Calculated properties

Crystal  Symmetry  System  Functional  Remark  Result
TiS2  -  neutral sulfur vacancy in a sheet, 48 atoms per supercell  HSE06  doubtful  ionization potential (IP) 5.54 eV
ZnCu3Mg2  R-3m  neutral copper vacancy, 24 atoms per supercell  PBE  -  average nearest-neighbor outward relaxation at the defect site -0.048 Å; max. displacement of host atoms 0.095 Å
SnO  Pmmn  Ga substituting for Sn, under -1.6% of biaxial strain in the (100) plane, 12.5% Ga  rev-vdW-DF2  -  N(E) within ~0.4 eV of EF 0.127 states/eV per atom
ZnMgO2  R3m  (11-20) face, t_film = 6.5 Å  PBE  -  average nearest-neighbor distance 1.924 Å; film thickness (nucleus to nucleus) 4.941 Å; min. internuclear distance 1.873 Å
Sn5GeN8  Pm  -  LDA  doubtful: the gap is so narrow that the bands may be inverted  direction-averaged hole mass mh (harmonic mean) 2.141 m_0
MnCdCl4  C2/m  2D form, layer number N = 1  LDA  -  CBM depth below vacuum 4.85 eV
Co2MoB4  Immm  (001) face, t_film = 6.2 Å  PBEsol  -  average nearest-neighbor distance 1.928 Å; film thickness (nucleus to nucleus) 4.442 Å; min. internuclear distance 1.797 Å
Ga2InAsSb2  I-4m2  cadmium dopant on an indium site, substituted fraction x = 1/5  HSE06  doubtful  net spin magnetisation per cell 1.005 μB